Calculated properties

ωB97M-V//ωB97X-D3(BJ) run on the gas-phase dissociative electron attachment e⁻ + IrHCl3 → IrHCl2⁻ + Cl (remark: not checked against measurements) finished: thermochemical threshold at 0 K = -0.67 eV